Al4B4P2Sb5As [P1] by DFT-PBEsol (remark: doubtful: it relaxed to a cell whose proportions differ from the given one's by over 8%) → enthalpy of mixing ΔH_mix from the Cm end members Al2B2PAs3 and Al2B2PSb3 37.15 meV per atom